Calculated properties

Q: What does DFT (LDA) give for monoclinic ScTaS4 (P2/m, #10) ((100) biaxial strain, ε = +1.6%)?
A: The cell volume per atom is 20 A^3/atom.

Task: estimate the AM05 result for Pd3CuSn2Sb6 (R-3) (remark: doubtful: it includes the strain energy of another functional's geometry).
Answer: heat of formation -0.2 eV/atom

Task: estimate the DFT-r2SCAN result for orthorhombic Cu2FeGeSe4 (Pmn21, #31) (remark: not the ground state).
Answer: total magnetic moment per atom 0.5 μB/atom

Task: estimate the DFT-PBEsol result for Sc5PdGe4 (P4/mmm).
Answer: heat of formation -0.7 eV/atom

Q: What does rSCAN give for trigonal CsK5Sb2 (P3m1, #156) (remark: doubtful: it includes the strain energy of another functional's geometry)?
A: The heat of formation is -0.5 eV/atom.

Q: What does sX-LDA give for trigonal Ca2ZnO3 (P-3m1, #164)?
A: The cell volume per atom is 12 A^3/atom.

Q: What does DFT-r2SCAN give for orthorhombic TaV2Si6 (C222, #21) (at 7.5 GPa)?
A: The first-shell Ta bond distance (max.) is 2.668 Å and the relative change in volume ΔV/V_0 is -3.627 %.

Task: estimate the PET-MAD-S 1.6 (machine-learned potential) result for LiBGeS4 (I-4).
Answer: lowest zone-centre optic mode frequency (negative when imaginary) 122.8 cm⁻¹

Q: What does BEEF-vdW give for tetragonal CaPt2As (I-42d, #122) (at the lattice parameters of BaPt2As)?
A: The density of states within about 0.2 eV of the Fermi energy is 0.386 states/eV per atom.

Q: What does DFT-r2SCAN give for InGa3PSb3 (Amm2) (+1.5% biaxial strain in the (100) plane) (remark: doubtful)?
A: The absorption index k at 589 nm is 1.247.

Q: What does DFT-HSE06 give for trigonal Sc3Sb2Te (P-3m1, #164)?
A: The lowest zone-centre optic mode frequency (negative when imaginary) is 91.89 cm⁻¹.

Q: What does DFT-r2SCAN give for orthorhombic GeAs2S2Te2 (Pmm2, #25) (at the lattice parameters of GeSb2S2Te2)?
A: The density of states within about 0.4 eV of the Fermi energy is 0.278 states/eV per atom.

Task: estimate the PET-OMat-S (machine-learned potential) result for monoclinic Co4PdPt3 (Cm, #8).
Answer: cell volume per atom 13 A^3/atom

Q: What does DFT-HSE06 give for MgZn3Po4 (P-43m)?
A: The cell volume per atom is 33 A^3/atom.

Q: What does DFT (LDA) give for trigonal BaFePtO6 (P-31c, #163) ((0001)-layered antiferromagnetic order)?
A: The largest local spin magnetic moment μ_spin is 1.860 μ_B.

Q: What does PET-OMat-S (machine-learned potential) give for orthorhombic Mg3YLu2Co2Au (Amm2, #38) (remark: without LO-TO splitting)?
A: The ω_max(Γ) is 290 cm⁻¹.